Calculated properties

Calculations on Hf₂Ni₉Cu intermetallic in P4/mmm with r²SCAN yield a magnetization M of 0.15 μB per atom. With r²SCAN+rVV10, we obtain for the rubidium scandium bromide RbScBr₃ in P6₃/mmc a magnetization M of 0.00 μB per atom. With r²SCAN+U, we obtain for FeV2O5 in Cmcm a magnetization M of 0.00 μB per atom. Calculations on the rubidium cadmium palladium fluoride Rb₂CdPd₃F₁₂ in C2/m with r²SCAN yield a magnetization M of 0.00 μB per atom. With r²SCAN+U, we obtain for the potassium sodium iron oxide KNa₂FeO₃ in Pnma a magnetization M of 0.00 μB per atom. With r²SCAN+U, we obtain for the sodium calcium cobalt fluoride NaCaCoF₆ in C2 a magnetization M of 0.15 μB per atom. With r²SCAN, we obtain for TiFe2B2 in I4/mmm a magnetization M of 0.78 μB per atom. Calculations on Na₄MnSbO₆ in P1 with r²SCAN+U yield a magnetization M of 0.33 μB per atom.